DFT results

Compound  Space group  System  Functional  Formation energy [eV]
Ba2ZrNbO6  Fm-3m  neutral Ba vacancy, 30-atom cell, from the pure elements  MACE-MPA-0 (machine-learned potential)  1.90